calcium magnesium selenide (Ca2MgSe3) (P-3m1, no. 164)
functional: LDA
average electron effective mass: 0.40 mₑ

SrCu2O2 (I41/amd), +1.6% uniaxial strain along [110]
functional: PBEsol
average volume per atom: 14 Å³/atom